tetragonal InBiNb2O8 (space group No. 82) by r²SCAN => enthalpy of formation -2.39 eV per atom
monoclinic Si2H4O2SSe (space group No. 7) by r²SCAN (remark: doubtful: it includes the strain energy of another functional's geometry) => enthalpy of formation -0.48 eV per atom
monoclinic La2Zn3In5 (space group No. 5) by optB88-vdW (remark: doubtful: it includes the strain energy of another functional's geometry) => enthalpy of formation -0.30 eV per atom
rhombohedral Sb3S4 (space group No. 166) by mBEEF (remark: doubtful: it includes the strain energy of another functional's geometry) => enthalpy of formation -0.06 eV per atom
triclinic Hf4NbWSe6Te6 (space group No. 1) by r2SCAN+rVV10 => enthalpy of formation -0.94 eV per atom
RbPrO2 (space group R-3m) by SevenNet-0 (machine-learned potential) => enthalpy of formation -2.56 eV per atom
orthorhombic ZnGaF5 (space group No. 71) by PBEsol => enthalpy of formation -2.40 eV per atom
C8H10N2O6 (space group P1) by MS1 (remark: doubtful: it includes the strain energy of another functional's geometry) => enthalpy of formation -0.51 eV per atom
Cu3ScAl2Se6 (space group C2) by PET-OMat-S+D3(BJ) (machine-learned potential) => enthalpy of formation -0.66 eV per atom
trigonal Al2B2N3As (space group No. 156) by OFR2 (remark: doubtful: it includes the strain energy of another functional's geometry) => enthalpy of formation -0.35 eV per atom
monoclinic InAl5P5Sb (space group No. 8) by MACE-MPA-0 (machine-learned potential) => enthalpy of formation -0.45 eV per atom
tetragonal CaCoNiSi2 (space group No. 131) by HSE06 (remark: doubtful: it includes the strain energy of another functional's geometry) => enthalpy of formation -0.47 eV per atom
triclinic Hg6TeSe5 (space group No. 1) by PBEsol => enthalpy of formation -0.17 eV per atom
tetragonal Ti3HfCN3 (space group No. 123) by PBEsol => enthalpy of formation -1.65 eV per atom
cubic SrPb3Po4 (space group No. 221) by PBEsol => enthalpy of formation -0.52 eV per atom
orthorhombic Ta5VRhSb (space group No. 25) by SevenNet-l3i5 (machine-learned potential) => enthalpy of formation -0.17 eV per atom